Cl₆Li₂Re (R3̄, no. 148) | PBEsol (remark: doubtful) | average electron effective mass: 2.14 m0
LSO (I4₁/amd, no. 141) | r2SCAN | crystal density: 6.849 g/cc | ⟨d_NN⟩: 1.853 Å | a-axis lattice constant: 5.807 Å | lattice constant c: 13.17 Å | Lu-site bond length averaged over the 6 nearest neighbours: 2.219 Å [expt.: Lu2SiO5 (C2/c): density = 7.4 g/cm³]
HgSnTe₄Zn₂ (I4̄, no. 82) | PET-OMAD-S (machine-learned potential) (remark: doubtful: the cell is unstable against strain in DFT) | elastic stiffness c11: 48.67 GPa | elastic stiffness c12: 38.21 GPa | elastic stiffness c13: 33.52 GPa | elastic stiffness c33: 43.69 GPa | elastic stiffness c44: -9.37 GPa
In₂Ni₉Sb (P3̄m1, no. 164) | PET-OMat-S (machine-learned potential) | bulk elastic modulus: 162 GPa
Al₅RhRu₄ (P4/m, no. 83) | PET-OMAD-S (machine-learned potential) | elastic stiffness c44: 121.3 GPa | Voigt-Reuss-Hill Poisson ratio ν_VRH: 0.280 | longitudinal wave velocity of the polycrystalline aggregate: 6.473 km s⁻¹ | transverse acoustic velocity v_T in polycrystalline form: 3.576 km s⁻¹ | Debye temperature (elastic): 502.9 K
ScAgSSe (Cm), -3% biaxial strain in the (010) plane | r2SCAN | strain energy: 14.93 meV atom⁻¹ | mean in-plane stress σ_∥ (positive = tensile): -3.857 GPa
AlCTaZr (P6₃mc, no. 186) | PBEsol | intrinsic resistivity at 300 K: 17 micro-ohm cm
HgO₆Ti₂Zn (R3, no. 146), +2.4% uniaxial strain along [0001] | AM05 | average ε_∞: 6.512 | static refractive index n(0) averaged over directions: 2.552 | birefringence Δn (n_e − n_o): -0.159
Co₆PbSn₂Zn₃ (Immm, no. 71) | r2SCAN | volume per atom: 14 Å³/atom
PbSSeSn (P2/m, no. 10), -0.5% uniaxial strain along [100] | PBEsol (remark: without LO-TO splitting) | ω_max(Γ): 204 1/cm
Au₃Ni₃Pd₂ (C222, no. 21) | optPBE-vdW | density of electronic states g(E) within roughly 0.4 eV on either side of the Fermi level: 1.361 states/eV per atom | spin polarization ratio near the Fermi energy: -51.04 % | largest atomic spin magnetic moment: 0.678 μB | energy relative to the composition-weighted average of Ni₃Pd and Au₃Pd in their I4/mmm forms: 82.44 meV atom⁻¹
CdF₄Rb₂ (I4/mmm, no. 139), +1.6% biaxial strain in the (001) plane, other dimensions held | HSEsol | calculated band-gap energy: 5.8 eV
AlAs₄Ga₂In (I4̄, no. 82) | r2SCAN | lowest zone-center optical phonon frequency (negative if imaginary): 75.96 1/cm | directionally averaged lattice thermal conductivity κ_L at 300 K: 22.09 W/m-K | in-plane (⊥ c) lattice thermal conductivity at 300 K: 22.94 W/m-K | c-axis phonon thermal conductivity κ_ph at T = 300 K: 20.40 W/m-K | isotropic average of the lattice thermal conductivity tensor at 300 K in the absence of isotopic disorder: 22.26 W/m-K
PdRuSc₂ (P4/mmm, no. 123) | r2SCAN | ρλ along the c-axis: 16.11 10⁻¹⁶ Ω m²
WMoRuNi (P-1) | r2SCAN | calculated band-gap energy: 0.0 eV
CN₄Nb₃Ta₂ (P6̄m2, no. 187) | PBEsol (remark: without LO-TO splitting) | ω_max(Γ): 696 1/cm
Ta2WPtSe8 (P3m1) | r2SCAN+rVV10 (remark: without LO-TO splitting) | ω_max(Γ): 293 1/cm
As₂BaCa (P6̄m2, no. 187), +1% uniaxial strain along [1-100] | SG4 | lowest zone-center optical phonon frequency (negative if imaginary): 92.38 1/cm
CoMgZr (Cmcm, no. 63), at 9 GPa | PET-OMat-S (machine-learned potential) | volume per atom: 17 Å³/atom
AsGaIn₄Sb₄ (Imm2, no. 44), at 1.5 GPa | PET-OMat-S (machine-learned potential) (remark: without LO-TO splitting) | ω_max(Γ): 204 1/cm
Eu4PtPd (C2/m) | HSE06 | volume per atom: 38 Å³/atom
AuCuZr₄ (Cmmm, no. 65) | MACE-MPA-0 (machine-learned potential) | enthalpy of formation: -0.3 eV per atom
InN₇Sc₅Y (R3m, no. 160) | HISS | calculated band-gap energy: 1.8 eV
CsO₈RbS₂Sr (R3m, no. 160) | r2SCAN+D3(BJ) | lowest zone-center optical phonon frequency (negative if imaginary): -47.98 1/cm | average ε_∞: 2.563 | static refractive index n(0) averaged over directions: 1.601 | birefringence Δn (n_e − n_o): -0.014